DFT results

Formula; Functional; RPA total energy of the rutile-type polymorph relative to this structure [meV/atom]; abs(E_RPA − E_RPA(rutile-type)) [meV/atom]
α-PbO2-type CaCl2; the RPA on a second structure type (on r²SCAN's orbitals); 2; 2